Calculated properties

Compound & Symmetry & Case & Theory & Remark & Result \\
\hline
4H-carborundum & - & interstitial Ar atom (Ar$_{\mathrm{i}}$), lowest-energy structure on the migration pathway & DD-r²SCAN & not checked against measurements & relaxation volume ΔV$_{rel}$ of the 0 charge state 19.8 Å³ \\
wurtzite GaN & P63mc & interstitial N, in its lowest form at each charge & DD-r²SCAN & not checked against measurements & trace of the relaxation volume tensor for q = -1, E$_F$ at the VBM 12.3 Å³; relaxation volume (charge state -1, electron reservoir at the CBM) 6.2 Å³; rate of change of the formation energy with equibiaxial tensile strain in (001), charge -1, Fermi level at the top of the valence band -278 meV/%; strain derivative of the defect formation energy for uniaxial stress along [100] (tensile strain positive), charge state -1, E$_F$ at the VBM, minimum over defect orientations -132 meV/%; max ∂E$_{form}$/∂ε for [100] uniaxial stress, tension positive, maximum taken over orientations, charge state q = -1, ε$_F$ = VBM -16 meV/% \\